harmonic transition-state theory on RPBE//rev-vdW-DF2 predicts that *PH₃ → *PH₂ + *H over Mo(110) (remark: no saddle, as the path falls straight to the products; a reactant or product has no intact minimum; further bonds break past the saddle) has a log10 of the backward rate constant in s⁻¹ (300 °C, per site at unit coverages) of 4.3.
harmonic transition-state theory on r2SCAN+rVV10//rev-vdW-DF2 gives *SiHF₂ → *SiF₂ + *H over Ru(0001) (remark: the same calculation in rev-vdW-DF2 missed its lab check on barriers) a log10 of the backward rate constant in s⁻¹ (300 °C, per site at unit coverages) of 12.6.
harmonic transition-state theory on optB88-vdW//rev-vdW-DF2 predicts that the reaction MoO2* → MoO* + O* on Si-terminated tetragonal MoSi2(112) precovered with 12.1 O per nm² (1.24 nm² cell) (remark: the same calculation in rev-vdW-DF2 missed its lab check on clean surfaces' barriers; the surface itself rearranges; the layer rearranges into a higher form than its reference, and a lower one may exist; an adsorbed atom has sunk below the surface; the layer has a lower arrangement that the search missed; may include a further rebuilding of the surface; the products may have a lower form, or attract) has a log10 of the backward rate constant in s⁻¹ (300 °C, per site at unit coverages) of 6.8.